{"formula": "ScSe2", "sg": "No. 2", "xc": "HISS+SOC", "calculated minimum vertical band gap [eV]": 2.784, "reciprocal of the direction-averaged inverse hole effective mass [m₀]": 0.439}
{"formula": "ordered AlAs0.25Sb0.75(11-20)", "sg": "No. 156", "case": "film thickness 6.4 Å", "xc": "PBEsol", "calculated Eg [eV]": 0.51}
{"formula": "PdZrAs2(101)", "sg": "No. 129", "case": "film thickness 14.2 Å", "xc": "r2SCAN", "work function Φ [eV]": 4.85}
{"formula": "NiCu8", "sg": "I4/mmm", "case": "(001) surface, 3.6 Å film", "xc": "HSE06", "work function Φ [eV]": 4.59}